First-principles data

HfZrTaNb5S12 (P1) | PET-MAD-S 1.6 (machine-learned potential) | bulk elastic modulus: 66 GPa
Zn8S6TeSe (Pm) | Stillinger-Weber (force field) | bulk elastic modulus: 80 GPa